We ran PET-OMAD-S (machine-learned potential) on La<sub>8</sub>Al<sub>2</sub>Ge in No. 12 (remark: without LO-TO splitting) and found that its highest-frequency Γ mode without LO–TO splitting is 219 1/cm.
When HfTaW<sub>2</sub>C<sub>4</sub> in No. 2 is calculated with BEEF-vdW, the average DOS within approximately ±0.4 eV of the Fermi level is 0.248 states/eV per atom.
When substitutional barium on the lanthanum site (Ba<sub>La</sub>) in LaSbO<sub>4</sub> in No. 15 (site fraction 1/8) is calculated with r²SCAN, the total spin magnetic moment of the cell is 1 Bohr magnetons and the highest spin magnetic moment among all atomic sites is 0.287 Bohr magnetons.
We ran r²SCAN on the (100) surface of GeO2 in Pnma (4.8 Å film) and found that its ionisation energy is 7.66 eV.
When substitutional zinc on the gold site (Zn<sub>Au</sub>) in A15 V<sub>3</sub>Au (site fraction 1/8) is calculated with r²SCAN, the average DOS within approximately ±0.4 eV of the Fermi level is 1.255 states/eV per atom.
We ran r2SCAN+SOC on Ag<sub>5</sub>Au<sub>3</sub>CuSn<sub>2</sub> in No. 8 and found that its average DOS within approximately ±0.4 eV of the Fermi level is 0.318 states/eV per atom.
When the (010) surface of Hf2ZrTiN2 in Amm2 (7.5 Å film) is calculated with MS-PBEl, the average DOS within approximately ±0.2 eV of the Fermi level is 0.766 states/eV per atom.
When substitutional tantalum on the hafnium site (Ta<sub>Hf</sub>) in HfGeO<sub>4</sub> in No. 15 (site fraction 1/4) is calculated with LDA, the total spin magnetic moment of the cell is 1 Bohr magnetons and the highest spin magnetic moment among all atomic sites is 0.672 Bohr magnetons.
When the NiAgCu<sub>5</sub>(11-20) surface in No. 160 (6.5 Å slab) is calculated with r2SCAN+rVV10, the average DOS within approximately ±0.2 eV of the Fermi level is 0.421 states/eV per atom, the spin polarization near the Fermi level is -23.79 % and the highest spin magnetic moment among all atomic sites is 0.901 Bohr magnetons.
When Sn<sub>3</sub>TeSe<sub>8</sub> in No. 166 is calculated with rVV10, the elastic constant C<sub>33</sub> is 31.53 GPa, the elastic constant C<sub>44</sub> is 8.36 GPa and the isotropic Poisson ratio (VRH) is 0.292.
When Sn<sub>2</sub>BiSbSeS<sub>4</sub> in No. 8 is calculated with PBE0 (remark: doubtful: it includes the strain energy of another functional's geometry), the mixing energy relative to Sn<sub>2</sub>BiSbSe<sub>5</sub> and Sn<sub>2</sub>BiSbS<sub>5</sub> in the Cm structure is -6.835 meV atom⁻¹.
When Ag substituting for Ca (4-fold site) in Ca3SnF2 in Cmcm (1 in 12) is calculated with r²SCAN, the lattice parameter along the a axis is 9.004 Å, the b lattice parameter is 12.08 Å, the lattice parameter c is 5.189 Å, the doped-site bond distance d<sub>avg</sub>, averaged over the 4 nearest neighbours is 2.919 Å and the relative change in volume per atom is 2.899 %.
When In<sub>2</sub>Ta<sub>2</sub>CO<sub>7</sub> in No. 1 (two solute atoms far from each other) is calculated with HSE (remark: doubtful), the theoretical maximum bandgap in the neighbourhood of the Fermi energy is 1.715 eV.
We ran r2SCAN+rVV10 on gamma2-Mn<sub>5</sub>Al<sub>8</sub> in No. 160 and found that its average DOS within approximately ±0.4 eV of the Fermi level is 0.479 states/eV per atom, its spin polarization near the Fermi level is -24.71 % and its highest spin magnetic moment among all atomic sites is 3.375 Bohr magnetons.
When ordered Hg<sub>0.25</sub>Zn<sub>0.75</sub>Se in No. 156 is calculated with GGA-PBEsol, the min. optical phonon freq. at Γ (imag. as negative) is 24.34 1/cm.
We ran r²SCAN on the LaYInGa(110) surface in No. 99 (13.0 Å slab) and found that its mean nearest-neighbour (NN) spacing is 3.153 Å, its slab thickness between the outermost nuclei is 10.81 Å and its shortest interatomic distance is 3.052 Å.